Computed values

## lanthanum iron oxide perovskite (#62)
DFT (r2SCAN) results
highest magnetic moment on any atom: 3.80 μ_B
saturation magnetization: 0.00 T
FM stabilisation energy against the most favourable competing order: -311 meV per magnetic atom
measured: ordered moment 4.6 μB (for Fe), saturation magnetisation 0.00829 T (orthoferrite (perovskite), 298 K, weak net moment of canted antiferromagnet)

## chalcopyrite BeGeP2, carriers: holes
hybrid DFT (HSE06) results
hole mass m_h along the lowest-mass direction with the HSE06 hybrid functional: 0.43 m_e
HSE06-calculated hole mass m_h along the highest-mass direction: 0.47 m_e
assured HSE06 hole DOS effective mass: 0.63 m_e
hole Fermi surface complexity factor (HSE06): 1.7
assured HSE06 complexity factor for holes: 1.7
smallest HSE06 direct gap between the top two valence bands near the band edge: 0.02 eV

## Fe4CoAl2 (#166)
phonons alone in PBEsol, with the spins held in order, at 300 K results
electron MFP for e-ph scattering ℓ_e-ph(300 K): 5.4 nm
intrinsic (phonon-limited) resistivity ρ at room temperature: 31.04 μΩ cm

## gamma-indium sesquiselenide(10-11) surface
DFT (r2SCAN) results
γ_surf: 0.35 J m⁻²

## Ge3As2P (C2/m)
r2SCAN+rVV10 results
E_form: -0.04 eV atom⁻¹

## HgGa4As4S (#82), carriers: electrons
HSE06 with spin-orbit coupling where it matters, at 300 K results
n-type DOS effective mass m_d* at the HSE06 level: 0.06 m_e

## Mg3IrO6 (#148)
DFT (r2SCAN) results
mean free path above which phonons carry half of the heat at room temperature (Boltzmann transport, r²SCAN): 42.8 nm
proportion of the scattering of heat-conducting phonons due to four-phonon processes at room temperature with the r²SCAN meta-GGA: 4.86 %

## CsSnS3 (P-1)
r2SCAN+rVV10 results
E_form: -0.88 eV atom⁻¹

## FeIrO4 (#109)
r2SCAN+U results
remark: without scattering by electrons or spins
κ_L along a at room temperature (BTE, r2SCAN+U): 18.91 W/(m K)
lattice thermal conductivity along the b axis at room temperature (BTE, r2SCAN+U): 18.91 W/(m K)
lattice thermal conductivity along the c axis at room temperature (BTE, r2SCAN+U): 17.60 W/(m K)
lattice thermal conductivity along the most conductive direction at room temperature (BTE, r2SCAN+U): 18.91 W/(m K)
average lattice thermal conductivity of the isotopically pure crystal at room temperature (BTE, r2SCAN+U): 18.54 W/(m K)

## Hf3SnO8 (#2)
DFT (r2SCAN) results
elastic shear modulus: 81 GPa
E: 215 GPa

## La3SbO7 (#63)
DFT (r2SCAN) results
bulk modulus K: 129 GPa

## LaPtI (#164)
a photodiode's simulation (drift-diffusion, with HSE06's gap and AMSET on r2SCAN's bands) results
PD bandwidth: 0.66 GHz
efficiency-bandwidth product: 0.66 GHz
saturation photocurrent per unit area: 73.4 A/cm²
quantum efficiency η at λ = 530 nm: 100 %